Calculated properties

| compound | symmetry | system | method | remark | result |
|---|---|---|---|---|---|
| MgAl2As2 | R-3m | - | r2SCAN | - | mean atomic volume 21.4 A^3/atom |
| Co8Ni24Si32C | Cm | no spin | r2SCAN | - | ΔHf -0.41 eV atom⁻¹ |
| ThRu3C | Pm-3m | (111) surface | r²SCAN+rVV10 | - | E_vac − EF 4.30 eV |
| Sr3Ga2O6 (0001) surface | R3c | - | r2SCAN | may be polar | surface energy σ 1.01 J/m2 |